Calculated properties

With PBEsol, we obtain for the anatase polymorph of TiO₂ with 2 In and 1 Mo incorporated substitutionally at Ti sites for every 16 formula units (most stable arrangement identified, C2 cell fully relaxed at 0 GPa, ideal anatase axis convention with a ≤ b) (remark: not checked against measurements; functionals disagree on whether it's polar; the cell is polar, so this may be a frozen ferroelectric's response; includes local shifts around the defects) an ionic polarization P_ion (nominal charges) of 1.9 μC/cm2.
With PBEsol, we obtain for rutile-type TiO₂ with 1 In and 1 Sb substituted on the Ti sublattice per 16-formula-unit cell (stress-free Cm structure, most stable atomic arrangement found, ideal rutile cell setting (a ≤ b)) (remark: not checked against measurements; the rutile cell can't hold a distortion that may lower it; functionals disagree on whether it's polar; the cell is polar, so this may be a frozen ferroelectric's response; undoped rutile TiO2 comes out much too soft; includes local shifts around the defects) an ionic polarization P_ion (nominal charges) of 11.9 μC/cm2.